Computed values

Co3Ni4Cu (P4mm) (uniaxial strain ε = +1% along [100]) was studied in PET-OMat-S (machine-learned potential), where its energy relative to the unstrained cell equals 0.769 meV/atom and its uniaxial stress, positive in tension equals 2.226 GPa.
Within PET-MAD-S 1.6+D3(BJ) (machine-learned potential), InAl2GaS6 (R3) (+1.2% equibiaxial strain in (11-20)) is found to have an energy relative to the unstrained cell of 2.831 meV/atom and a mean in-plane stress, positive in tension of 2.000 GPa.
TaMo (Cmmm) (+1.6% equibiaxial strain in (001)) was studied in EAM (force field), where its energy relative to the unstrained cell equals 9.349 meV/atom and its mean in-plane stress, positive in tension equals 5.456 GPa.
Within MACE-MPA-0+D3(BJ) (machine-learned potential), In3GaP3As (R3m) (+2% equibiaxial strain in (0001)) is found to have an energy relative to the unstrained cell of 7.994 meV/atom and a mean in-plane stress, positive in tension of 2.484 GPa.
Ba3TaTi2O9 (P4/mmm) (+1.12% shear deformation between [100] and [001]) was studied in SevenNet-l3i5 (machine-learned potential), where its energy relative to the unstrained cell equals 0.479 meV/atom and its shear stress equals 1.011 GPa.
B2 RbCl (-2.4% equibiaxial strain in (110)) was studied in DFT-PBEsol, where its energy relative to the unstrained cell equals 4.891 meV/atom and its mean in-plane stress, positive in tension equals -1.110 GPa.
Within MACE-MPA-0 (machine-learned potential), β-tin Si (I41/amd) (+4.5% uniaxial strain along [110], other dimensions held) is found to have an energy relative to the unstrained cell of 14.34 meV/atom and a uniaxial stress, positive in tension of 6.530 GPa.
Within SevenNet-0 (machine-learned potential), SnGe2Si3N8 (Pm) (uniaxial ε_[100] = -3%, ε_⊥ = 0) is found to have an energy relative to the unstrained cell of 8.077 meV/atom and a uniaxial stress, positive in tension of -6.977 GPa.
Within DFT-PBE, Sn2GeSiO8 (Cmmm) (+4.5% equibiaxial strain in (001)) is found to have an energy relative to the unstrained cell of 37.88 meV/atom and a mean in-plane stress, positive in tension of 11.21 GPa.
ZnTa2O6 (P42/mnm) (-2.4% uniaxial strain along [110]) was studied in DFT-PBE, where its energy relative to the unstrained cell equals 6.953 meV/atom and its uniaxial stress, positive in tension equals -7.620 GPa.
Within PET-MAD-S 1.6+D3(BJ) (machine-learned potential), ZrCl4 (P2/c) (+2.4% equibiaxial strain in (010)) is found to have an energy relative to the unstrained cell of 2.679 meV/atom and a mean in-plane stress, positive in tension of 0.603 GPa.
A two-dimensional structure of H2ZnO2 (+2% in-plane biaxial strain) was studied in PET-OMat-S (machine-learned potential), where its energy relative to the unstrained cell equals 3.838 meV/atom and its mean in-plane stress, positive in tension equals 1.685 N/m.